First-principles data

In₅Mg₃Ni₄ [#215]
functional: vdW-DF-cx
density of electronic states g(E) within roughly 0.4 eV on either side of the Fermi level: 0.528 states/eV per atom

Zn₃Hg₃Mg₂S₈ [#156]
functional: B1WC
theoretical VBM–CBM gap: 1.40 eV

C49 TiSi₂
functional: AM05
density of electronic states g(E) within roughly 0.2 eV on either side of the Fermi level: 0.261 states/eV per atom

AuKNaAs [#40]
functional: PET-MAD-S 1.6 (machine-learned potential)
remark: without LO-TO splitting
highest optical phonon frequency at Γ: 215 cm⁻¹

La3YO4Br2I2 [I4mm]
functional: r2SCAN+D3(BJ)
harmonic average of the effective mass of holes over crystal directions: 0.962 m_e
highest zone-center phonon frequency of the computed cell: 551.2 cm⁻¹
formation energy referenced to the P4mm phases of Y₂O₂BrI and La₂O₂BrI: 5.365 meV per atom

Li₃RbCsI₅ [#8]
functional: HSE06
average volume per atom: 38.6 Å3/atom

SnAuSb [#156], external pressure of 6 GPa
functional: HSE12s
minimum optical phonon frequency ω_min at the Γ point (imaginary modes negative): 107.4 cm⁻¹

AuCuRb₂C₄ [#47], external pressure of 1.5 GPa
functional: HSE06
theoretical minimum vertical band gap: 2.887 eV